DFT results

r²SCAN run on cubic beryllium gallium oxide (BeGa2O4) (Fd-3m) finished: ρ = 5.62 g/cm3, energy relative to the most stable decomposition products = 99 meV atom⁻¹, crystal binding energy relative to isolated atoms = 5.22 eV per atom
HSE run on tetragonal beryllium thorium nitride (Be4ThN4) (I422) finished: calculated direct band gap = 2.65 eV, calculated energy gap including spin-orbit interaction = 2.26 eV